Calculated properties

With r²SCAN+rVV10, we obtain for HgAl2SiAs4 [I-42m] a formation energy from the elements of -0.3 eV/atom.
Calculations on Ag₇CuMg₈Sb₈ [F-43m, no. 216] with r²SCAN+rVV10 yield a rigidity modulus of 25 GPa and an elastic modulus of 66 GPa.
Calculations on CuZnS2 [P3m1] with r²SCAN, from the optical spectrum yield an ωp,intra of 3.35 eV.
Calculations on Ba₂SiSb₄ [Cm, no. 8] with Boltzmann equation in r²SCAN (remark: without scattering by electrons; metallic, and in good metals electrons carry most of the heat; the lattice part leaves out scattering by electrons, so may be too high) yield a r2SCAN Boltzmann-transport lattice thermal conductivity anisotropy (highest/lowest direction) at 300 K of 2.42, a worst-direction phonon thermal conductivity kph at 300 K (Boltzmann transport, r2SCAN) of 0.99 W/m-K and a κl,avg (300 K, phonon BTE, r2SCAN) of 1.73 W/m-K.